{"formula": "SrEuAu2Zn4Ge2", "sg": "Amm2", "xc": "MACE-MPA-0 (machine-learned potential)", "formation energy [eV per atom]": -0.5}
{"formula": "Ni₂AgCuIn₈", "sg": "#89", "case": "(110)-oriented surface, t_film = 9.3 Å", "xc": "HISS", "work function [eV]": 4.6}